r²SCAN gives AgPbInF6 (P42nm) a conduction-band effective mass of 1.10 m_0.
r2SCAN+rVV10 gives TeSe2 (R-3m) an elastic constant C11 of 82.6 GPa, an elastic constant C12 of 23.2 GPa, an elastic constant C13 of 14.3 GPa, an elastic constant C33 of 32.6 GPa, an elastic constant C44 of 10.0 GPa and an elastic constant C14 of -4.0 GPa.